Calculated properties

| Crystal | Symmetry | Case | Theory | Result | experimental value |
|---|---|---|---|---|---|
| orthorhombic YbPrSe$_{3}$ | Cmcm, orthorhombic | at a temperature of 600 K | r²SCAN+rVV10 | lattice thermal conductivity κ$_{L}$ in the a direction 1.6 W m-1 K-1; κ$_{lat}$ (b axis) 0.78 W m-1 K-1; κ$_{L}$,c 0.82 W m-1 K-1 | - |
| defect chalcopyrite zinc gallium telluride | I$\bar{4}$, tetragonal | at a temperature of 300 K | r²SCAN+rVV10 | lattice thermal conductivity κ$_{L}$ in the a direction 5.4 W m-1 K-1; κ$_{lat}$ (b axis) 5.4 W m-1 K-1; κ$_{L}$,c 6.0 W m-1 K-1 | - |
| K2CaThSe4 | P2/m | at 600 K | r²SCAN+rVV10 | lattice thermal conductivity κ$_{L}$ in the a direction 1.2 W m-1 K-1; κ$_{lat}$ (b axis) 1.9 W m-1 K-1; κ$_{L}$,c 0.91 W m-1 K-1 | - |
| tetragonal NiSr$_{2}$SbO$_{6}$ | I4/m, tetragonal | at a temperature of 600 K | r²SCAN+U | lattice thermal conductivity 1.9 W m-1 K-1; lattice contribution to thermal conductivity in the isotopically pure limit 1.9 W m-1 K-1; phonon thermal conductivity κ$_{ph}$ in grains of size 100 nm 1.8 W m-1 K-1; thermal diffusivity due to phonons 0.60 mm²/s; isochoric heat capacity Cv 3.21 MJ/(m³ K); heat-capacity-weighted anharmonic linewidth-to-frequency ratio in percent 7.3 | - |
| rhombohedral NiGeO$_{3}$ | R$\bar{3}$, rhombohedral | at a temperature of 300 K | r²SCAN+U | lattice thermal conductivity 18 W m-1 K-1; lattice contribution to thermal conductivity in the isotopically pure limit 19 W m-1 K-1; phonon thermal conductivity κ$_{ph}$ in grains of size 100 nm 9.8 W m-1 K-1; thermal diffusivity due to phonons 5.8 mm²/s; isochoric heat capacity Cv 3.12 MJ/(m³ K); heat-capacity-weighted anharmonic linewidth-to-frequency ratio in percent 1.2 | - |
| trigonal GaInMgF$_{6}$ | P312, trigonal | at a temperature of 300 K | r2SCAN | lattice thermal conductivity 1.0 W m-1 K-1; lattice contribution to thermal conductivity in the isotopically pure limit 1.0 W m-1 K-1; phonon thermal conductivity κ$_{ph}$ in grains of size 100 nm 1.0 W m-1 K-1; thermal diffusivity due to phonons 0.47 mm²/s; isochoric heat capacity Cv 2.23 MJ/(m³ K); heat-capacity-weighted anharmonic linewidth-to-frequency ratio in percent 6.1 | - |
| Ca2HfSnN4 | P2/m | at 600 K | r2SCAN | lattice thermal conductivity κ$_{L}$ in the a direction 3.9 W m-1 K-1; κ$_{lat}$ (b axis) 5.4 W m-1 K-1; κ$_{L}$,c 3.1 W m-1 K-1 | - |
| Sr3LaMnCrO8 | Amm2 | at 600 K | r²SCAN+U | lattice thermal conductivity 3.0 W m-1 K-1; lattice contribution to thermal conductivity in the isotopically pure limit 3.0 W m-1 K-1; phonon thermal conductivity κ$_{ph}$ in grains of size 100 nm 2.4 W m-1 K-1; thermal diffusivity due to phonons 1.0 mm²/s; isochoric heat capacity Cv 2.99 MJ/(m³ K); heat-capacity-weighted anharmonic linewidth-to-frequency ratio in percent 5.0 | - |
| orthorhombic K$_{2}$Te$_{3}$ (potassium tritelluride) | Pnma, orthorhombic | at a temperature of 300 K | r²SCAN+rVV10 | lattice thermal conductivity κ$_{L}$ in the a direction 0.56 W m-1 K-1; κ$_{lat}$ (b axis) 0.52 W m-1 K-1; κ$_{L}$,c 0.53 W m-1 K-1 | - |
| monoclinic RhSbSe$_{4}$ | C2/m, monoclinic | at a temperature of 600 K | r²SCAN+rVV10 | lattice thermal conductivity 7.5 W m-1 K-1; lattice contribution to thermal conductivity in the isotopically pure limit 7.6 W m-1 K-1; phonon thermal conductivity κ$_{ph}$ in grains of size 100 nm 4.9 W m-1 K-1; thermal diffusivity due to phonons 4.3 mm²/s; isochoric heat capacity Cv 1.73 MJ/(m³ K); heat-capacity-weighted anharmonic linewidth-to-frequency ratio in percent 1.2 | - |
| Mg14CdZnO16 | P4/mmm | at 600 K | r2SCAN | lattice thermal conductivity 7.8 W m-1 K-1; lattice contribution to thermal conductivity in the isotopically pure limit 7.9 W m-1 K-1; phonon thermal conductivity κ$_{ph}$ in grains of size 100 nm 5.0 W m-1 K-1; thermal diffusivity due to phonons 2.0 mm²/s; isochoric heat capacity Cv 4.00 MJ/(m³ K); heat-capacity-weighted anharmonic linewidth-to-frequency ratio in percent 3.3 | - |
| rhombohedral BeTe (beryllium telluride) | R$\bar{3}$m, rhombohedral | at a temperature of 300 K | r²SCAN+rVV10 | lattice thermal conductivity κ$_{L}$ in the a direction 30 W m-1 K-1; κ$_{lat}$ (b axis) 30 W m-1 K-1; κ$_{L}$,c 2.2 W m-1 K-1 | - |
| hexagonal K$_{2}$PbO$_{3}$ (potassium plumbate) | P6$_{3}$/mcm, hexagonal | at a temperature of 600 K | r2SCAN | lattice thermal conductivity κ$_{L}$ in the a direction 2.2 W m-1 K-1; κ$_{lat}$ (b axis) 2.2 W m-1 K-1; κ$_{L}$,c 1.3 W m-1 K-1 | - |
| Rh2S3 | R-3c | at 300 K | r2SCAN | lattice thermal conductivity κ$_{L}$ in the a direction 25 W m-1 K-1; κ$_{lat}$ (b axis) 25 W m-1 K-1; κ$_{L}$,c 28 W m-1 K-1 | - |
| trigonal GeS (germanium monosulfide) | P3m1, trigonal | at a temperature of 300 K | r²SCAN+rVV10 | lattice thermal conductivity κ$_{L}$ in the a direction 14 W m-1 K-1; κ$_{lat}$ (b axis) 14 W m-1 K-1; κ$_{L}$,c 3.0 W m-1 K-1 | GeS (Pnma): thermal conductivity 2 W/(m K) (single crystal, 298 K, approximate) |
| monoclinic AuMnO$_{3}$ | P2$_{1}$/m, monoclinic | at a temperature of 300 K | r²SCAN+U | lattice thermal conductivity 24 W m-1 K-1; lattice contribution to thermal conductivity in the isotopically pure limit 24 W m-1 K-1; phonon thermal conductivity κ$_{ph}$ in grains of size 100 nm 13 W m-1 K-1; thermal diffusivity due to phonons 10 mm²/s; isochoric heat capacity Cv 2.38 MJ/(m³ K); heat-capacity-weighted anharmonic linewidth-to-frequency ratio in percent 0.88 | - |
| rhombohedral VTiF$_{6}$ | R$\bar{3}$, rhombohedral | at a temperature of 600 K | r²SCAN+U | lattice thermal conductivity κ$_{L}$ in the a direction 2.9 W m-1 K-1; κ$_{lat}$ (b axis) 2.9 W m-1 K-1; κ$_{L}$,c 3.8 W m-1 K-1 | - |
| orthorhombic La$_{4}$O$_{4}$Se$_{2}$S | Amm2, orthorhombic | at a temperature of 300 K | r2SCAN | lattice thermal conductivity κ$_{L}$ in the a direction 4.0 W m-1 K-1; κ$_{lat}$ (b axis) 5.6 W m-1 K-1; κ$_{L}$,c 2.2 W m-1 K-1 | - |
| orthorhombic CaNi$_{2}$O$_{5}$ | Pmmn, orthorhombic | at a temperature of 600 K | r²SCAN+U | lattice thermal conductivity 4.4 W m-1 K-1; lattice contribution to thermal conductivity in the isotopically pure limit 4.5 W m-1 K-1; phonon thermal conductivity κ$_{ph}$ in grains of size 100 nm 3.3 W m-1 K-1; thermal diffusivity due to phonons 1.5 mm²/s; isochoric heat capacity Cv 2.98 MJ/(m³ K); heat-capacity-weighted anharmonic linewidth-to-frequency ratio in percent 5.5 | - |
| Gd3NCl6 | P-1 | at 300 K | r2SCAN | lattice thermal conductivity κ$_{L}$ in the a direction 0.67 W m-1 K-1; κ$_{lat}$ (b axis) 0.65 W m-1 K-1; κ$_{L}$,c 0.57 W m-1 K-1 | - |
| rhombohedral ordered ZnTe$_{0.2}$Se$_{0.8}$ | R3m, rhombohedral | at a temperature of 300 K | r2SCAN | lattice thermal conductivity κ$_{L}$ in the a direction 12 W m-1 K-1; κ$_{lat}$ (b axis) 12 W m-1 K-1; κ$_{L}$,c 9.0 W m-1 K-1 | - |
| monoclinic FeP$_{3}$O$_{11}$ | C2/c, monoclinic | at a temperature of 600 K | r²SCAN+U | lattice thermal conductivity 1.5 W m-1 K-1; lattice contribution to thermal conductivity in the isotopically pure limit 1.5 W m-1 K-1; phonon thermal conductivity κ$_{ph}$ in grains of size 100 nm 1.4 W m-1 K-1; thermal diffusivity due to phonons 0.57 mm²/s; isochoric heat capacity Cv 2.63 MJ/(m³ K); heat-capacity-weighted anharmonic linewidth-to-frequency ratio in percent 4.6 | - |
| hexagonal BaGa$_{2}$O$_{4}$ (barium gallate) | P6$_{3}$, hexagonal | at a temperature of 300 K | r2SCAN | lattice thermal conductivity 1.2 W m-1 K-1; lattice contribution to thermal conductivity in the isotopically pure limit 1.2 W m-1 K-1; phonon thermal conductivity κ$_{ph}$ in grains of size 100 nm 1.1 W m-1 K-1; thermal diffusivity due to phonons 0.57 mm²/s; isochoric heat capacity Cv 2.07 MJ/(m³ K); heat-capacity-weighted anharmonic linewidth-to-frequency ratio in percent 4.3 | - |
| monoclinic TiZr$_{2}$S$_{6}$ | C2/m, monoclinic | at a temperature of 300 K | r²SCAN+rVV10 | lattice thermal conductivity κ$_{L}$ in the a direction 2.7 W m-1 K-1; κ$_{lat}$ (b axis) 5.4 W m-1 K-1; κ$_{L}$,c 3.8 W m-1 K-1 | - |